Simulation summary

| Crystal | Space group | experiment | Functional | Result |
|---|---|---|---|---|
| TiNbCu | I4mm | - | r2SCAN+rVV10 | density 7.34 g/cm³; energy above competing phases 87 meV/atom; cohesive energy 5.28 eV/atom; states at Fermi level 0.85 per eV per atom |
| sodium azide | P6/mmm, hexagonal | NaN3 (R-3m): formation enthalpy = 21.7 kJ/mol (298.15 K) | r2SCAN | formation energy -0.10 eV per atom |